DFT results

At the r²SCAN+U level, KPuCl5 [C2/c] shows an opposite-spin valence band edge below the VBM of 0.34 eV and a CBM offset between the two spin channels of 1.04 eV.